r2SCAN+rVV10 run on unsupported (010) nanosheet comprising 6 cationic layers of m-Hf0.5Zr0.5O2 (P21/c), Hf and Zr on alternate atomic planes, top and bottom surfaces each with 1 × (2 F in place of one O) per 27 Å² cell (remark: not checked against measurements) finished: ⟨dM–F⟩ for μ_2-F at the higher-E_vac surface = 2.12 Å, mean net atomic charge from Bader analysis for fluorine bonded to 2 cations at the surface with the higher vacuum energy level = -0.75 e, ⟨dM–O⟩ for μ_2-O at the higher-E_vac surface = 1.97 Å, mean net atomic charge from Bader analysis for oxygen bonded to 2 cations at the surface with the higher vacuum energy level = -1.18 e, ⟨dM–O⟩ for μ_3-O at the higher-E_vac surface = 2.15 Å, mean net atomic charge from Bader analysis for oxygen bonded to 3 cations at the surface with the higher vacuum energy level = -1.32 e
ωB97X-D3(BJ) run on gaseous SnOCl⁺, singlet, rearranged, cation of: chlorooxotin finished: net Hirshfeld charge on the Sn atom = 1.01 e, net Hirshfeld charge on the O atom = -0.23 e, net Hirshfeld charge on the Cl atom = 0.21 e
rev-vdW-DF2 run on cyclo[C(CH3)(SiI)CHCHCHCH] adsorbed on Si-terminated ZrSi2(021) (axes c < a < b) finished: shortest adsorbate-surface Si-Si bond length = 2.41 Å, nearest-neighbour Si_ads–Zr_surf distance = 2.75 Å, nearest-neighbour C_ads–Si_surf distance = 1.97 Å, maximum C-C bond length within the adsorbate = 1.57 Å, C-Si bond length of the adsorbed species = 1.96 Å, Si-I bond length of the adsorbed species = 2.55 Å
HSE06 ΔSCF on r2SCAN+rVV10 geometries run on amorphous InGaZnO4 bearing 6.9 OH groups per square nanometer, Cl atom (bonded to Zr; accepting an H bond from O; Cl-Zr 2.44 Å) of intact adsorbed ZrCl4, adsorbed at a surface density of 0.86 × 10¹⁴ per cm² (remark: not checked against measurements; one small patch, and a learned potential made the glass; the surface is metastable, as it has a lower form; a bond of the surface opens) finished: Cl 2p3/2 core-level shift with respect to Zr-bound Cl in gaseous ZrCl4 = -3.59 eV
ωB97M-V/SMD//B3LYP-D4 run on hydrolysis of the Ge–Te bond in the GeTe cluster model GeH2(OH)-TeGeH3 by H2O in aqueous solution, adduct-free direct route in pure H₂O, 3 explicit waters in addition to the reactants (remark: this method missed its lab check) finished: G_rel of the reactant complex (RC) at 25 °C, with the infinitely separated reactants set to zero = 15.0 kJ/mol, free energy of activation (ΔG‡) measured from the separate reactants for Ge-Te bond rupture accompanied by Ge-O bond formation and hydrogen transfer at 25 °C = 67.7 kJ/mol, Gibbs free energy change from the separated reactants to the product complex at 25 °C = 53.3 kJ/mol
r2SCAN run on theta-Al2O3, N-vacancy pair (N_O–V_Al), most stable geometry for each charge state (remark: the supercell may bias an open shell's anisotropy; not checked against measurements) finished: change in formation energy per unit tensile biaxial strain in the (001) plane for charge state -2 with the Fermi level at the valence band maximum = 137 meV/%, dE_f/dε (uniaxial stress ∥ [100], tensile ε > 0, q = -2, EF = E_VBM) = -45 meV/%
scalar-relativistic CCSD(T) run on niobium–lutetium neutral-atom pair in isolation, b = 0 trajectory on the lowest electronic state found, as a function of relative translational energy (remark: not checked against measurements) finished: closest-approach distance at 30 eV = 1.412 Å
transition-state theory on r2SCAN+rVV10 run on hydroxylated monoclinic ZrO2(-111) with 4.5 bridging OH nm⁻², tetrakis(dimethylamido)hafnium adsorbed on a full inhibitor layer of butylphosphonic acid (bound by BuPO3H2 + OH* → PC4H10O3* + H2O; 4.5 per nm²), 1.33 nm² of surface per supercell (remark: not checked against measurements; the reference layer relaxed to a lower form; with estimated vibrations) finished: activation energy of non-dissociative desorption at 250 °C (Arrhenius) = 0.65 eV, log₁₀ of the Arrhenius prefactor for desorption of the intact molecule, in s⁻¹, at 250 °C = 19.1, lg(k_des/s⁻¹), molecular desorption, T = 150 °C = 11.3, lg(k_des/s⁻¹), molecular desorption, T = 250 °C = 12.8
r2SCAN+rVV10 run on BF3 on clean Cu2O(111), molecular adsorption, coverage 0.81 nm⁻² finished: shortest interfacial F-Cu bond, adsorbate F to substrate Cu = 1.94 Å, shortest interfacial B-O bond, adsorbate B to substrate O = 1.51 Å, largest B-F bond length change, adsorbed minus free molecule = 0.194 Å
HSE06 on r2SCAN+rVV10 geometries run on bilayer of α-In2Se3-type In2S3 (fourfold side down) in AbBcA CaAbC stacking, stacking order: bottom → top, anions: uppercase (remark: not checked against measurements; a layer's own planes slip at some shifts, so it may keep its form only by symmetry) finished: computed band gap = 0.41 eV
HSE06 run on ZrVP [Pnma, orthorhombic], r2SCAN cell and atomic positions, with c > a > b finished: ρ₀λ product along a (constant mean free path approximation) = 25.2 ×10⁻¹⁶ Ω m², (ρ₀λ)_b, constant mean free path = 30.0 ×10⁻¹⁶ Ω m², ρ₀λ product along c (constant mean free path approximation) = 24.7 ×10⁻¹⁶ Ω m², product of bulk resistivity and electron mean free path ρ0λ (constant λ, conductivity averaged over directions) = 26.4 ×10⁻¹⁶ Ω m²
r2SCAN run on amorphous In-Ga-Zn-O (In:Ga:Zn = 5:1:3), O atom (bonded to 3 In; 3.24 Å from the defect) at an O vacancy (charge +2; the missing O was bonded to 3 In and 1 Zn; nearest metals In at 2.3 Å, In at 2.7 Å, Zn at 2.7 Å, In at 2.8 Å and In at 3.4 Å) (remark: not checked against measurements; a learned potential made the glass; includes a lasting rearrangement of the glass; without the cell's charged background, about 0.2 eV higher per unit of positive charge; with the core hole its sign may differ) finished: initial-state oxygen 1s core-electron binding energy minus its mean value in the film without defects = -0.42 eV, defect-induced initial-state shift in the O 1s binding energy of the same atom = -0.06 eV
r2SCAN run on interstitial O2 molecule in a-InZnO with In:Zn = 1:1, at a site beside a void where it rests at charge -1 as a superoxide ion, with O bonded to Zn at 1.99 Å, Zn at 2.09 Å, and O bonded to Zn at 2.32 Å, In at 2.41 Å (remark: a learned potential made the glass; not checked against measurements, and a related check on crystals missed; one site in one model; includes a lasting rearrangement of the glass) finished: (2-/-) CTL below the CBM = 0.47 eV
CCSD(T)//ωB97X-D3(BJ) run on dissociative ionization of gaseous GeClI2 into GeClI + I⁺ + 2 e⁻ by electron impact (remark: not checked against measurements) finished: thermochemical onset at 0 K = 11.13 eV
PBE0-D3(BJ)//ωB97X-D3(BJ) run on gaseous ZrF2Cl2, name: dichlorodifluorozirconium (remark: not checked against measurements) finished: AIE = 11.23 eV, E(neutral) − E(anion) with both at the neutral equilibrium geometry = 0.34 eV, electron affinity E(optimized neutral) − E(optimized anion) = 1.14 eV, vertical detachment energy of the anion = 2.15 eV
ωB97M-V/SMD//B3LYP-D4 run on silicon–fluorine bond hydrolysis in Si(OH)2F-F by liquid water, pure water, 3 explicit water molecules added, via the associative pathway (remark: this method missed its lab check) finished: G_rel of the reactant complex (RC) at 25 °C, with the infinitely separated reactants set to zero = 6.4 kJ/mol, Gibbs energy of activation Δ‡G for TS1 measured from the isolated reactants (formation of the Si-O bond, 25 °C) = 23.5 kJ/mol, Gibbs free energy of the first intermediate (adduct) relative to the separated reactants at 25 °C = 15.0 kJ/mol, Gibbs free energy of the second transition state (H transfer) relative to the separated reactants at 25 °C = 26.9 kJ/mol, relative Gibbs energy of the adduct INT2 (25 °C, separated reactants as zero) = 26.4 kJ/mol, free energy of TS3 with respect to the isolated reactants at 25 °C for Si–F bond cleavage with 2 hydrogen transfers = 46.8 kJ/mol
r2SCAN+rVV10 run on one Ti atom on free-standing pristine monolayer h-BN, at 2% biaxial tension, TS for passing through the sheet finished: normal distance to the central plane of the 2D layer = 0.14 Å, net Bader charge of Ti = 1.56 e, Hirshfeld magnetic moment of Ti = 0.74 μ_B, net spin moment = 0 μ_B, shortest Ti–N interatomic distance = 1.91 Å, shortest Ti–B interatomic distance = 2.06 Å
PBEsol run on TaN [P-6m2, hexagonal], Al randomly substituted for Ta, concentration 24% on the tantalum sublattice, 11.8 per 100 sites overall finished: rms displacement u_rms of atoms from their lattice sites = 0.12 Å, largest principal strain against the perfect crystal at equal volume (in any cell, uncertain by up to 2 points) = 1.0 %
transition-state theory on ωB97M-V//r2SCAN+rVV10 run on amorphous SiO2 with 4.1 OH per nm², HfCl4 adsorbed on a full inhibitor layer of butanoic acid (bound by nPrCOOH + OH* → C4H7O2* + H2O; 3.4 per nm²), less one molecule per cell,, 1.45 nm² cell, gas at 10 Pa (remark: not checked against measurements; one patch of a glass that a learned potential made; the slab has a lower form; with estimated vibrations) finished: log10 θ_mol,eq (fractional, non-reactive) at 250 °C = 0.0
ωB97X-D3(BJ) run on gaseous SiH3(NHMe)⁺, doublet, cation of: (methylamino)silane finished: minimum center–ligand bond length r(Si–H) = 1.469 Å, maximum Si–H distance (central atom to ligand) = 1.476 Å, Si-N internuclear distance = 1.844 Å, minimum H-Si-H angle = 115 deg, ∠(H–Si–H)_max = 117 deg, smallest H–Si–N bond angle = 102 deg
r2SCAN+rVV10 run on La-doped polar orthorhombic Hf0.5Zr0.5O2 (Pca2₁) with La on 6.25% of cation sites and charge-compensating vacancies on 1.56% of O sites, Hf15Zr15La2O63 SQS (one configuration), (001) film strained biaxially by 0%, collective polarization reversal with role reversal of polar and spacer layers (remark: the band's highest image may be no saddle) finished: cell volume per cation at the saddle point = 34.22 Å3, computed band gap (at the transition state) = 4.08 eV
ωB97X-D3(BJ) run on gas-phase ligand exchange Ni(CH2CHCH2)Cp + SiH3N(CH3)2 → Ni(N(CH3)2)Cp + SiH3CH2CHCH2 (remark: spin-contaminated) finished: transition-state entropy at 298 K and 1 bar (relative to the separated reactants, singlet path) = -175.2 J/(mol K), zero-point contribution to the transition-state enthalpy (relative to the separated reactants, singlet path) = -0.8 kJ/mol
rev-vdW-DF2//r2SCAN+rVV10 run on SiH2(NMe2)2 adsorbed on Si(100)-(2×1), with one Cl on each dimer atom, molecular adsorption, coverage 0.85 nm⁻² (remark: not checked against measurements) finished: energy of adsorption, negative when adsorption is favorable = -0.37 eV
r2SCAN run on w-Al0.67Sc0.33N:(Be,O) with Be substituting 8.33% of cations and O substituting 8.33% of anions, fully relaxed Al28Sc16Be4N44O4 supercell, one special quasi-random structure (remark: the same calculation in r2SCAN+rVV10 missed its lab check; functionals disagree widely) finished: thickness coupling coefficient kt² = 19.0 %
RPBE run on scandium at the (10-12)[1-210] symmetric tilt grain boundary in hcp ruthenium, A = 0.69 nm² per solute (remark: only its sign in r2SCAN was checked against measurements) finished: solute-induced change in the work of separation per solute atom in the Rice-Wang model, lowest-energy site on either fracture surface (negative = embrittling) = -0.99 eV
scalar-relativistic ωB97M-V run on antimony–gold neutral-atom pair in isolation, spin-polarized (unrestricted), lowest state found (remark: unlike r2SCAN's) finished: excess of α over β electrons at an interatomic distance of 0.4 Å = 0.00
DD-PBE0 run on one absorbed water molecule (undissociated or split into a hydroxyl pair) in an amorphous oxide with cation ratio In:Ga:Zn = 4:2:3, mean over sites beside voids, Fermi level at the conduction band minimum, against water vapour (remark: a learned potential made the glass; not checked against measurements, and a related check on crystals missed; without dispersion) finished: formation energy (charge 0, as two hydroxyls) = -0.91 eV, formation energy (charge 0, as a whole molecule) = -0.33 eV
r2SCAN+rVV10 run on antipolar orthorhombic (Pbca) Hf0.5Zr0.5O2 with Sm on 6.25% of the cation sites and compensating vacancies on 1.56% of the O sites, stress-free, one quasi-random Hf15Zr15Sm2O63 cell (remark: not checked against measurements) finished: short lattice constant of the pseudocubic cell = 5.034 Å, median of the three pseudocubic lattice parameters = 5.100 Å, pseudocubic long-axis length = 5.261 Å
r2SCAN+rVV10 run on clean Cu(111), reaction FC6H4NH2 → C6H5FN* + H* (by N-H scission), 0.88 nm² of surface per supercell finished: dTS(N–H) of the bond cleaved in the reaction = 1.64 Å, lower bound on ν_imag of the transition state = 1048 cm^-1, ΔE_ZPE of the transition state with respect to the isolated reactants = -0.26 eV
PBEsol with a finer k-mesh on r2SCAN+rVV10 geometries run on polar Pca2_1 Hf0.5Zr0.5O2(001) slab between the Ti faces of two TiN(111) electrodes shorted together, cation-ordered alloy, 8 cation planes thick, rocksalt TiN coherently strained to the film, sharp interfaces, no domain walls, P with respect to cubic fluorite, nitrogen excess of 1/2 per outermost cation at the upper interface, P toward that interface (remark: the same calculation in HSE06 missed its lab check; a band edge is near the Fermi level in r2SCAN+rVV10, so carriers may spill into the film) finished: electron SBH at the interface on the tail side of the polarization vector = 0.67 eV, φBn at the interface where P points from the film into the electrode = 0.30 eV, hole barrier height for polarization directed away from the interface = 3.34 eV, hole injection barrier at the electrode to which the polarization points = 3.71 eV
ωB97X-D3(BJ) run on gaseous Hf(OMe)4(NCMe)⁻, doublet, anion of: (acetonitrile)tetramethoxohafnium finished: minimum center–ligand bond length r(Hf–O) = 2.004 Å, maximum Hf–O distance (central atom to ligand) = 2.022 Å, Hf-N internuclear distance = 2.170 Å, smallest N–Hf–O bond angle = 83 deg, largest angle subtended at Hf by N and O = 124 deg, minimum O-Hf-O angle = 91 deg
r2SCAN ΔSCF run on wurtzite BeO [P63mc], vacancy of O, charge 0, atom: Be with 3 O at 1.65 to 1.66 Å, 1.6 Å from the defect (remark: such values missed their lab check, which had only other elements) finished: Be 1s core-level shift relative to the perfect crystal = -0.56 eV, initial-state term of ΔEB(Be 1s) (defective minus perfect crystal) = 0.22 eV, final-state contribution to the Be 1s core-level shift relative to the perfect crystal = -0.78 eV